Calculated properties

A copper dopant on an aluminum site in α-alumina (charge 0, spin 1, about C3 symmetry, nucleus: Al with 6 O at 1.86 to 1.97 Å, 2.64 Å from the atom with the most spin) was studied in HSE06 hybrid DFT (remark: the isotropic part lacks core polarization), where its principal ²⁷Al hyperfine coupling of smallest magnitude equals -2.41 MHz, its intermediate-magnitude principal component of A(²⁷Al) equals -4.48 MHz and its aluminum-27 A-tensor principal value with the largest magnitude equals -4.48 MHz.